{"compound": "reaction W(C6H6)2(g) + 12/17 (CH3)3CNH2(g) → W(s) + 42/17 chd(g) + 6/17 N2(g)", "system": "chd: 1,3-cyclohexadiene", "method": "ωB97M(2) with measured sublimation enthalpies", "remark": "the same calculation in ωB97M-V missed its lab check", "heat of reaction at 298 K (ΔH) [eV]": 0.33}
{"compound": "reaction Pt(CH3)2(CO)2(g) + 7/2 O2(g) → Pt(s) + 2 CO2(g) + 2 CO(g) + 3 H2O(g)", "method": "ωB97M-V with measured sublimation enthalpies", "remark": "this method missed its lab check", "heat of reaction at 298 K (ΔH) [eV]": -15.54}
{"compound": "rhodium deposition via Rh(CH2CHCH2)(CO)2(g) + 8 H2O(g) → Rh(s) + 5 CO2(g) + 21/2 H2(g)", "method": "ωB97M(2) with measured sublimation enthalpies", "remark": "the same calculation in ωB97M-V missed its lab check", "heat of reaction at 298 K (ΔH) [eV]": 1.86}
{"compound": "reaction Ti(N(CH3)2)2Cl2(g) + 2 SiHCl3(g) + 2 H2(g) → TiSi2(s) + 2 CH3NCH2(g) + 8 HCl(g)", "method": "ωB97M(2) with measured sublimation enthalpies and rev-vdW-DF2's formation energy of the solid", "remark": "the same calculation in ωB97M-V missed its lab check", "heat of reaction at 298 K (ΔH) [eV]": 8.20}
{"compound": "reaction 1/2 [Cu(Me-amd)]2(g) → Cu(s) + 1/2 HMe-amd(g) + 1/2 CH3NC(CH3)NCH2(g)", "system": "HMe-amd: N,N'-dimethylacetamidine, Me-amd: N,N'-dimethylacetamidinate", "method": "CCSD(T) with measured sublimation enthalpies", "heat of reaction at 298 K (ΔH) [eV]": 0.49}
{"compound": "the reaction 5 Ti(CH3)2Cp2(g) + 12 SiHCl3(g) → Ti5Si3(s) + 9 SiCl4(g) + 10 CpH(g) + 5 C2H4(g) + 6 H2(g)", "method": "CCSD(T) with measured sublimation enthalpies and rev-vdW-DF2's formation energy of the solid", "heat of reaction at 298 K (ΔH) [eV]": 7.98}
{"compound": "reaction Sc(Me-amd)Cp2(g) + 1/3 Si3H8(g) → ScSi(s) + 2 CpH(g) + C2H4(g) + 2 HCN(g) + 11/6 H2(g)", "system": "Me-amd: N,N'-dimethylacetamidinate", "method": "ωB97M(2) with measured sublimation enthalpies and rev-vdW-DF2's formation energy of the solid", "remark": "the same calculation in ωB97M-V missed its lab check", "heat of reaction at 298 K (ΔH) [eV]": 5.60}